Computed values

DD-r2SCAN gives a vacancy–hydrogen defect pair (V(Hf)–H(i)) in monoclinic hafnium oxide (spin magnetic moments of 1 and 0 μB in charge states -2 and -3, respectively) (remark: one charge is never the lowest (negative U); such values missed their lab check) an emission width at 0 K (electron capture at charge -2) of 0.59 eV.